First-principles data

When the technetium–bismuth neutral-atom pair in isolation (lowest electronic state found, the interaction energy over the bare nuclei's repulsion) is calculated with scalar-relativistic r2SCAN (remark: not checked against measurements), the screening function (0.9 Å apart) is 0.00842, the screening function (1 Å apart) is 0.00598 and the screening function (1.1 Å apart) is 0.00431.
We ran scalar-relativistic r2SCAN on the beryllium–silver neutral-atom pair in isolation (lowest electronic state found, the interaction energy over the bare nuclei's repulsion) (remark: not checked against measurements) and found that its screening function (0.125 Å apart) is 0.399, its screening function (0.15 Å apart) is 0.347, its screening function (0.2 Å apart) is 0.274, its screening function (0.25 Å apart) is 0.220, its screening function (0.3 Å apart) is 0.175 and its screening function (0.35 Å apart) is 0.139.
When the calcium–chromium neutral-atom pair in isolation (lowest electronic state found, the interaction energy over the bare nuclei's repulsion) is calculated with scalar-relativistic r2SCAN (remark: not checked against measurements), the screening function (1.8 Å apart) is 0.000712, the screening function (2 Å apart) is 0.000441, the screening function (2.2 Å apart) is 0.000262, the screening function (2.4 Å apart) is 4.09e-05 and the screening function (2.6 Å apart) is -0.000118.
When the zirconium–bismuth neutral-atom pair in isolation (lowest electronic state found, the interaction energy over the bare nuclei's repulsion) is calculated with scalar-relativistic r2SCAN (remark: not checked against measurements; r2SCAN's free Zr atom has a configuration that isn't the lowest in CCSD(T); lacks spin-orbit coupling, which matters here), the screening function (1.8 Å apart) is 0.000455, the screening function (2 Å apart) is 0.000167, the screening function (2.2 Å apart) is 1.78e-07 and the screening function (2.4 Å apart) is -8.26e-05.
When the helium–ruthenium neutral-atom pair in isolation (lowest electronic state found, the interaction energy over the bare nuclei's repulsion) is calculated with scalar-relativistic r2SCAN (remark: not checked against measurements), the screening function (0.3 Å apart) is 0.187, the screening function (0.35 Å apart) is 0.153, the screening function (0.4 Å apart) is 0.124, the screening function (0.45 Å apart) is 0.101, the screening function (0.5 Å apart) is 0.0818 and the screening function (0.6 Å apart) is 0.0547.
We ran scalar-relativistic r2SCAN on the phosphorus–palladium neutral-atom pair in isolation (lowest electronic state found, the interaction energy over the bare nuclei's repulsion) (remark: not checked against measurements) and found that its screening function (2 Å apart) is -0.000511.
We ran scalar-relativistic r2SCAN on an isolated pair of neutral Li and Pb atoms (lowest electronic state found, the interaction energy over the bare nuclei's repulsion) (remark: not checked against measurements; lacks spin-orbit coupling, which matters here) and found that its screening function (0.7 Å apart) is 0.0311, its screening function (0.8 Å apart) is 0.0226, its screening function (0.9 Å apart) is 0.0163, its screening function (1 Å apart) is 0.0119, its screening function (1.1 Å apart) is 0.00872 and its screening function (1.2 Å apart) is 0.00646.
When the silver–tantalum neutral-atom pair in isolation (lowest electronic state found, the interaction energy over the bare nuclei's repulsion) is calculated with scalar-relativistic r2SCAN (remark: not checked against measurements), the screening function (0.4 Å apart) is 0.0624, the screening function (0.45 Å apart) is 0.0485, the screening function (0.5 Å apart) is 0.0380, the screening function (0.6 Å apart) is 0.0245, the screening function (0.7 Å apart) is 0.0163 and the screening function (0.8 Å apart) is 0.0108.
We ran scalar-relativistic r2SCAN on the antimony–tellurium neutral-atom pair in isolation (lowest electronic state found, the interaction energy over the bare nuclei's repulsion) (remark: not checked against measurements) and found that its screening function (0.35 Å apart) is 0.0884, its screening function (0.4 Å apart) is 0.0707, its screening function (0.45 Å apart) is 0.0577, its screening function (0.5 Å apart) is 0.0475, its screening function (0.6 Å apart) is 0.0322 and its screening function (0.7 Å apart) is 0.0221.
We ran scalar-relativistic r2SCAN on the argon–tellurium neutral-atom pair in isolation (lowest electronic state found, the interaction energy over the bare nuclei's repulsion) (remark: not checked against measurements) and found that its screening function (1.2 Å apart) is 0.00716, its screening function (1.3 Å apart) is 0.00529, its screening function (1.4 Å apart) is 0.00385, its screening function (1.5 Å apart) is 0.00279, its screening function (1.6 Å apart) is 0.00201 and its screening function (1.8 Å apart) is 0.00105.
When the lithium–tellurium neutral-atom pair in isolation (lowest electronic state found, the interaction energy over the bare nuclei's repulsion) is calculated with scalar-relativistic r2SCAN (remark: not checked against measurements), the screening function (0.1 Å apart) is 0.462, the screening function (0.125 Å apart) is 0.399, the screening function (0.15 Å apart) is 0.350, the screening function (0.2 Å apart) is 0.278, the screening function (0.25 Å apart) is 0.222 and the screening function (0.3 Å apart) is 0.176.
We ran scalar-relativistic r2SCAN on the selenium–krypton neutral-atom pair in isolation (lowest electronic state found, the interaction energy over the bare nuclei's repulsion) (remark: not checked against measurements) and found that its screening function (0.3 Å apart) is 0.134, its screening function (0.35 Å apart) is 0.106, its screening function (0.4 Å apart) is 0.0843, its screening function (0.45 Å apart) is 0.0676, its screening function (0.5 Å apart) is 0.0553 and its screening function (0.6 Å apart) is 0.0374.
When the neon–cobalt neutral-atom pair in isolation (lowest electronic state found, the interaction energy over the bare nuclei's repulsion) is calculated with scalar-relativistic r2SCAN (remark: not checked against measurements; r2SCAN's free Co atom has a configuration that isn't the lowest in CCSD(T)), the screening function (0.7 Å apart) is 0.0312, the screening function (0.8 Å apart) is 0.0224, the screening function (0.9 Å apart) is 0.0158, the screening function (1 Å apart) is 0.0109, the screening function (1.1 Å apart) is 0.00735 and the screening function (1.2 Å apart) is 0.00492.
We ran scalar-relativistic r2SCAN on the manganese–rhenium neutral-atom pair in isolation (lowest electronic state found, the interaction energy over the bare nuclei's repulsion) (remark: not checked against measurements; lacks spin-orbit coupling, which matters here) and found that its screening function (1 Å apart) is 0.00468, its screening function (1.1 Å apart) is 0.00300, its screening function (1.2 Å apart) is 0.00187, its screening function (1.3 Å apart) is 0.00111, its screening function (1.4 Å apart) is 0.000629 and its screening function (1.5 Å apart) is 0.000330.
We ran scalar-relativistic r2SCAN on the palladium–osmium neutral-atom pair in isolation (lowest electronic state found, the interaction energy over the bare nuclei's repulsion) (remark: not checked against measurements) and found that its screening function (0.4 Å apart) is 0.0623, its screening function (0.45 Å apart) is 0.0485, its screening function (0.5 Å apart) is 0.0382, its screening function (0.6 Å apart) is 0.0248, its screening function (0.7 Å apart) is 0.0166 and its screening function (0.8 Å apart) is 0.0110.
We ran scalar-relativistic r2SCAN on the titanium–nickel neutral-atom pair in isolation (lowest electronic state found, the interaction energy over the bare nuclei's repulsion) (remark: not checked against measurements; r2SCAN's free Ti atom has a configuration that isn't the lowest in CCSD(T)) and found that its screening function (1.4 Å apart) is 0.000681, its screening function (1.5 Å apart) is 0.000208, its screening function (1.6 Å apart) is -9.62e-05 and its screening function (1.8 Å apart) is -0.000422.
We ran scalar-relativistic r2SCAN on the sodium–molybdenum neutral-atom pair in isolation (lowest electronic state found, the interaction energy over the bare nuclei's repulsion) (remark: not checked against measurements) and found that its screening function (1.8 Å apart) is 0.00117, its screening function (2 Å apart) is 0.000618, its screening function (2.2 Å apart) is 0.000268, its screening function (2.4 Å apart) is 3.74e-05 and its screening function (2.6 Å apart) is -0.000114.
We ran scalar-relativistic r2SCAN on the indium–iridium neutral-atom pair in isolation (lowest electronic state found, the interaction energy over the bare nuclei's repulsion) (remark: not checked against measurements; lacks spin-orbit coupling, which matters here) and found that its screening function (1.1 Å apart) is 0.00379, its screening function (1.2 Å apart) is 0.00267, its screening function (1.3 Å apart) is 0.00186, its screening function (1.4 Å apart) is 0.00128, its screening function (1.5 Å apart) is 0.000870 and its screening function (1.6 Å apart) is 0.000578.
When an isolated pair of neutral Pt atoms (lowest electronic state found, the interaction energy over the bare nuclei's repulsion) is calculated with scalar-relativistic r2SCAN (remark: not checked against measurements), the screening function (1 Å apart) is 0.00375 and the screening function (1.1 Å apart) is 0.00254.
When the silicon–tellurium neutral-atom pair in isolation (lowest electronic state found, the interaction energy over the bare nuclei's repulsion) is calculated with scalar-relativistic r2SCAN (remark: not checked against measurements), the screening function (1.2 Å apart) is 0.00637, the screening function (1.3 Å apart) is 0.00461, the screening function (1.4 Å apart) is 0.00320, the screening function (1.5 Å apart) is 0.00208, the screening function (1.6 Å apart) is 0.00118 and the screening function (1.8 Å apart) is -2.7e-05.
We ran scalar-relativistic r2SCAN on an isolated pair of neutral Ca and Hf atoms (lowest electronic state found, the interaction energy over the bare nuclei's repulsion) (remark: not checked against measurements) and found that its screening function (0.7 Å apart) is 0.0203, its screening function (0.8 Å apart) is 0.0139 and its screening function (0.9 Å apart) is 0.00960.
When the zinc–cadmium neutral-atom pair in isolation (lowest electronic state found, the interaction energy over the bare nuclei's repulsion) is calculated with scalar-relativistic r2SCAN (remark: not checked against measurements), the screening function (2.4 Å apart) is 4.66e-05, the screening function (2.6 Å apart) is 1.39e-05, the screening function (2.8 Å apart) is -1.88e-06 and the screening function (3 Å apart) is -8.68e-06.
We ran scalar-relativistic r2SCAN on an isolated pair of neutral Cu and Kr atoms (lowest electronic state found, the interaction energy over the bare nuclei's repulsion) (remark: not checked against measurements) and found that its screening function (0.25 Å apart) is 0.176, its screening function (0.3 Å apart) is 0.139, its screening function (0.35 Å apart) is 0.107, its screening function (0.4 Å apart) is 0.0848, its screening function (0.45 Å apart) is 0.0686 and its screening function (0.5 Å apart) is 0.0556.
We ran scalar-relativistic r2SCAN on the sodium–sulfur neutral-atom pair in isolation (lowest electronic state found, the interaction energy over the bare nuclei's repulsion) (remark: not checked against measurements) and found that its screening function (0.125 Å apart) is 0.448, its screening function (0.15 Å apart) is 0.396, its screening function (0.2 Å apart) is 0.311, its screening function (0.25 Å apart) is 0.244, its screening function (0.3 Å apart) is 0.195 and its screening function (0.35 Å apart) is 0.160.
When the aluminum–krypton neutral-atom pair in isolation (lowest electronic state found, the interaction energy over the bare nuclei's repulsion) is calculated with scalar-relativistic r2SCAN (remark: not checked against measurements), the screening function (1.8 Å apart) is 0.00149, the screening function (2 Å apart) is 0.000845, the screening function (2.2 Å apart) is 0.000484, the screening function (2.4 Å apart) is 0.000278, the screening function (2.6 Å apart) is 0.000156 and the screening function (2.8 Å apart) is 8.35e-05.
When the Mg–Mg pair (neutral atoms, isolated) (lowest electronic state found, the interaction energy over the bare nuclei's repulsion) is calculated with scalar-relativistic r2SCAN (remark: not checked against measurements), the screening function (0.8 Å apart) is 0.0378, the screening function (0.9 Å apart) is 0.0267, the screening function (1 Å apart) is 0.0195, the screening function (1.1 Å apart) is 0.0149, the screening function (1.2 Å apart) is 0.0118 and the screening function (1.3 Å apart) is 0.00969.
When an isolated pair of neutral Cr and Zn atoms (lowest electronic state found, the interaction energy over the bare nuclei's repulsion) is calculated with scalar-relativistic r2SCAN (remark: not checked against measurements), the screening function (0.6 Å apart) is 0.0362, the screening function (0.7 Å apart) is 0.0242, the screening function (0.8 Å apart) is 0.0169, the screening function (0.9 Å apart) is 0.0120, the screening function (1 Å apart) is 0.00852 and the screening function (1.1 Å apart) is 0.00605.
When the tantalum–gold neutral-atom pair in isolation (lowest electronic state found, the interaction energy over the bare nuclei's repulsion) is calculated with scalar-relativistic r2SCAN (remark: not checked against measurements), the screening function (0.45 Å apart) is 0.0412, the screening function (0.5 Å apart) is 0.0322, the screening function (0.6 Å apart) is 0.0196, the screening function (0.7 Å apart) is 0.0125, the screening function (0.8 Å apart) is 0.00819 and the screening function (0.9 Å apart) is 0.00544.
We ran scalar-relativistic r2SCAN on the argon–gallium neutral-atom pair in isolation (lowest electronic state found, the interaction energy over the bare nuclei's repulsion) (remark: not checked against measurements) and found that its screening function (1.1 Å apart) is 0.00840, its screening function (1.2 Å apart) is 0.00619, its screening function (1.3 Å apart) is 0.00453, its screening function (1.4 Å apart) is 0.00331, its screening function (1.5 Å apart) is 0.00242 and its screening function (1.6 Å apart) is 0.00178.
When the ruthenium–barium neutral-atom pair in isolation (lowest electronic state found, the interaction energy over the bare nuclei's repulsion) is calculated with scalar-relativistic r2SCAN (remark: not checked against measurements), the screening function (1.4 Å apart) is 0.00147, the screening function (1.5 Å apart) is 0.000906, the screening function (1.6 Å apart) is 0.000515, the screening function (1.8 Å apart) is 6.85e-05, the screening function (2 Å apart) is -0.000108 and the screening function (2.2 Å apart) is -0.000175.
We ran scalar-relativistic r2SCAN on an isolated pair of neutral Te and La atoms (lowest electronic state found, the interaction energy over the bare nuclei's repulsion) (remark: not checked against measurements; r2SCAN's free La atom has a configuration that isn't the lowest in CCSD(T)) and found that its screening function (2 Å apart) is 0.000236, its screening function (2.2 Å apart) is -3.49e-05 and its screening function (2.4 Å apart) is -0.000187.
When the potassium–mercury neutral-atom pair in isolation (lowest electronic state found, the interaction energy over the bare nuclei's repulsion) is calculated with scalar-relativistic r2SCAN (remark: not checked against measurements), the screening function (2.2 Å apart) is 0.000291, the screening function (2.4 Å apart) is 0.000169, the screening function (2.6 Å apart) is 9.15e-05, the screening function (2.8 Å apart) is 4.26e-05, the screening function (3 Å apart) is 1.27e-05 and the screening function (3.25 Å apart) is -7.76e-06.